Na3Y2PuTe6 (C2/m); r²SCAN+rVV10; hole mass (along b) 0.64 m_e; hole mass (along a) 1.6 m_e; hole mass (normal to the ab plane) 6.2 m_e
triclinic MnTi₅Te₁₀ (P1̄); r²SCAN+rVV10; magnetisation 0.077 T; spin polarisation at Fermi level -61 %
monoclinic Cu₂HgSnTe₂Se₂ (C2); r²SCAN+rVV10; band centre from the Fermi level (filled shells, Se 4p) -3.72 eV
monoclinic Ni₃S₄ (C2/m); r2SCAN; electrons per atom (filled shells, Ni 3d) 8.5; band centre from the Fermi level (filled shells, Ni 3d) -2.72 eV; electrons per atom (filled shells, S 3p) 4.6; band centre from the Fermi level (filled shells, S 3p) -4.15 eV
orthorhombic W₂NiRh (Pmm2); r2SCAN; shear modulus 124 GPa; Young's modulus 328 GPa; Poisson ratio 0.32; density 15.8 g/cm³; hydrostatic bulk modulus 297 GPa; universal anisotropy index 0.66
triclinic Cu₃OF₅ (P1̄); r2SCAN; electrons per atom (filled shells, Cu 3d) 9.0; band centre from the Fermi level (filled shells, Cu 3d) -2.75 eV; electrons per atom (filled shells, O 2p) 5.0; band centre from the Fermi level (filled shells, O 2p) -2.86 eV; electrons per atom (filled shells, F 2p) 5.7; band centre from the Fermi level (filled shells, F 2p) -4.73 eV
tetragonal Sc₂ZrRh₅Si₂ (P4/mbm); r2SCAN; wavelength (dip in reflectance) 520 nm; reflectance (dip in reflectance) 45 %
trigonal LaMg₂Sb₂ (P3̄m1); r²SCAN+rVV10; shear modulus 28.3 GPa; Young's modulus 72.4 GPa; Poisson ratio 0.28; density 4.98 g/cm³; hydrostatic bulk modulus 54.5 GPa; universal anisotropy index 0.61
tetragonal BaSr₄Cu₂N₄ (P4/ncc); r2SCAN; mean Bader basin volume (Ba) 31.7 Å³; mean Bader basin volume (Sr) 20.7 Å³; mean Bader basin volume (Cu) 22.9 Å³; mean Bader basin volume (N) 20.2 Å³
tetragonal Ti₂Ni₂Ir₂GaAl (P4̄m2); r2SCAN; unscreened plasma energy of free electrons 2.02 eV; least unscreened plasma energy over polarisations 1.86 eV; lowest plasmon 19.69 eV; sunlight absorbed by an opaque piece 45 %; daylight through a 10 nm film 16 %; width of hyperbolic range 0.00 eV
cubic Mg₃ZnS₄ (P4̄3m); r2SCAN; electrons per atom (filled shells, Zn 3d) 10; band centre from the valence band top (filled shells, Zn 3d) -5.38 eV; electrons per atom (filled shells, S 3p) 5.4; band centre from the valence band top (filled shells, S 3p) -1.52 eV
Sr3In2Si2 (Immm); HSE06; calculated band gap 0.00 eV
orthorhombic Zr₂Ir (Pnma); r2SCAN; interband ε2 (3 eV) 15; interband ε2 (5 eV) 13
monoclinic Li₂CoSnO₄ (C2); r²SCAN+U; volume 9.7 Å³ per atom
tetragonal Sr₂MgIn₃Al₄ (P4̄m2); r2SCAN; quadrupole coupling size (Mg) 6.44 MHz; highest NQR line (Mg) 1.93 MHz
cubic LaIn₇ (Fm3̄m); r2SCAN; interband ε2 (3 eV) 8.9; interband ε2 (5 eV) 3.7
tetragonal SrZn₃In (I4mm); r2SCAN; electrons per atom (filled shells, Zn 3d) 10; band centre from the Fermi level (filled shells, Zn 3d) -7.37 eV; electrons per atom (filled shells, In 5s) 1.6; band centre from the Fermi level (filled shells, In 5s) -5.57 eV; electrons per atom (filled shells, In 5p) 3.4; band centre from the Fermi level (filled shells, In 5p) -2.13 eV
doubly ordered perovskite NaYNiWO₆; r²SCAN+U; sizes of spin moments (with spin-orbit coupling, Ni) 1.70 μB
Y7Cu3 (P63mc); r2SCAN; net moment 0.23 μB per atom
Nb2CoAu (P4/mmm); r2SCAN; permittivity at 633 nm (ε1) -3.9; permittivity at 633 nm (ε2) 26
trigonal LaScPd₂Ge₂ (P3̄m1); r2SCAN; volume 19.9 Å³ per atom
CsKFeBr4 (P-1); HSE06; sizes of the largest moments within atomic spheres (Fe) 3.52 μB
Pb2RuF8 (C2/m); HSE06; calculated band gap 2.56 eV
tetragonal BaPd₂F₁₁ (I4/mcm); r2SCAN; log moment slope with log volume 0.00; hydrostatic bulk modulus 39.3 GPa
monoclinic Pd(SO₄)₂·2H₂O (P2₁/c); r²SCAN+rVV10; energy above hull 0.0 meV/atom; cohesive energy 3.97 eV/atom; density 3.33 g/cm³
tetragonal HfGa₃ (I4/mmm); r2SCAN; states at Fermi level with spin-orbit coupling 0.23 per eV per atom
cubic LiEu₄B₃N₆ (Im3̄m); r2SCAN; absorption of a small sphere in water (400 to 700 nm) 9.2 μm²/μm³; absorption of a small sphere in water (700 to 1350 nm) 11 μm²/μm³
monoclinic C₄H₅ClN₂O₄ (P2₁/c); r²SCAN+rVV10; mean electron mass 9.50 electron masses
orthorhombic NbOF₃ (Immm); HSE06; calculated band gap 3.83 eV
orthorhombic LiSmEu₂O₄ (Pnma); r2SCAN; field gradient Vzz (Li) 0.06 ×10²¹ V/m²; field gradient's asymmetry (Li) 0.69; quadrupole coupling size (Li) 0.057 MHz; highest NQR line (Li) 0.031 MHz
hexagonal Ti₂MnCo₃ (P6₃/mmc); r2SCAN; Curie temperature 726 K; mean field temperature 973 K; Curie Weiss temperature 917 K; magnon bandwidth 806 meV
Sr6Rh2Au (P-31m); r2SCAN; mean Bader basin volume (Sr) 28.7 Å³; mean Bader basin volume (Rh) 52.9 Å³; mean Bader basin volume (Au) 63.1 Å³